According to r2SCAN+U, manganese dioxide in Fd-3m, no. 227 (element: Na) has a mean binding energy of Na in the voids of 3.03 eV per atom, a mean voltage on filling with Na of 3.03 V and a swelling on filling with Na of 18.8 %.